Calculated properties

| formula | symmetry | case | method | remark | highest zone-center phonon [cm-1] |
|---|---|---|---|---|---|
| rhombohedral ScAl<sub>2</sub>CNO | R-3m | -3% uniaxial strain along [11-20] | r2SCAN | without LO-TO splitting | 744 |
| hexagonal Sr<sub>3</sub>BAsO<sub>3</sub> | P6<sub>3</sub>/mmc | - | PBEsol | without LO-TO splitting | 1237 |